Calculated properties

With r2SCAN+rVV10, we obtain for K2Tl3InI6 [C2/m] an energy of formation of -1.0 eV per atom. Calculations on V2PaGaO8 [Cmmm, orthorhombic] with HSE yield a sizes of the largest moments within atomic spheres (V) of 0.77 μB. Calculations on AlRuNiHf [F-43m, cubic] with r²SCAN yield a volume of 15 Å³ per atom. Calculations on SnGa5La12 [Immm, orthorhombic] with r²SCAN yield a nearest neighbours (Ga–Ga) of 2.58 Å, a nearest neighbours (La–Ga) of 3.07 Å and a nearest neighbours (La–Sn) of 3.54 Å. With r²SCAN, we obtain for LaSc2Cu2Ga2 [R-3m] a permittivity at 633 nm (ε1) of 1.9 and a permittivity at 633 nm (ε2) of 19. With r2SCAN+U, we obtain for PuLiK2Br6 [P21/c, monoclinic] an electrons per atom (filled shells, K 3p) of 6.0, a band centre from the valence band top (filled shells, K 3p) of -12.72 eV, an electrons per atom (filled shells, Pu 6d) of 1.9, an electrons per atom (filled shells, Pu 5f) of 5.3, a band centre from the valence band top (filled shells, Pu 5f) of -0.56 eV and an electrons per atom (filled shells, Br 4p) of 5.5. Calculations on KAgF3 (potassium trifluoroargentate(II)) [Pnma, orthorhombic] with r²SCAN yield a shear modulus of 14.8 GPa, a Young's modulus of 40.4 GPa, a Poisson ratio of 0.36, a density of 4.21 g/cm³, a hydrostatic bulk modulus of 47.4 GPa and a universal anisotropy index of 0.94. Calculations on Np2CrNa3S6 [C2/m, monoclinic] with r2SCAN shifted to the HSE06 gap yield a refractive index at long wavelengths of 2.79, an electronic permittivity of 7.80, a refractive index at 589 nm of 1.86, a birefringence at long wavelengths of 0.867, a birefringence at 589 nm of 0.723 and an onset of direct absorption at 1 per μm of 1.20 eV. With r2SCAN+U, we obtain for Ti3Cr2Ca3O12 [Ia-3d, cubic] an electron density of states mass of 3.2 m_e, an effective density of conduction states at 300 K of 1.4e+20 per cm³, a distance to the next conduction band of its spin of 0.01 eV, a distance to the conduction bottom of the other spin of 0.04 eV, a hole mass of 7.9 m_e and a hole density of states mass of 6.8 m_e. Calculations on Mn7FeP12O48 [P1, triclinic] with r2SCAN+U yield a magnetisation of 0.13 T and a spin polarisation at Fermi level of 99 %. Calculations on GaPtDy [Pnma, orthorhombic] with r²SCAN yield a mean Bader basin volume (Dy) of 16.0 Å³, a mean Bader basin volume (Pt) of 26.1 Å³ and a mean Bader basin volume (Ga) of 15.7 Å³. With r²SCAN, we obtain for AlRu3Ta2 [P4/mmm, tetragonal] a nearest neighbours (Ru–Al) of 2.66 Å and a nearest neighbours (Ta–Ru) of 2.68 Å. Calculations on Ni(NO3)2 (nickel dinitrate) [Pa-3, cubic] with r2SCAN+U yield a mean electron mass of 23.00 electron masses. With r²SCAN, we obtain for Pt2Sb [Cmc21] an elastic constant (C11) of 209 GPa, an elastic constant (C12) of 162 GPa, an elastic constant (C13) of 130 GPa, an elastic constant (C22) of 192 GPa, an elastic constant (C23) of 128 GPa and an elastic constant (C33) of 301 GPa. With r2SCAN+rVV10, we obtain for HS2IO8 [P21/c] a shear modulus of 12.6 GPa, a Young's modulus of 31.4 GPa, a Poisson ratio of 0.25, a density of 3.26 g/cm³, a hydrostatic bulk modulus of 18.7 GPa and a universal anisotropy index of 1.9. In experiments on BAs (F-43m), the band gap is 1.82 eV (zincblende). Calculations on cubic BAs [F-43m] with HSE yield a calculated band gap of 1.8 eV.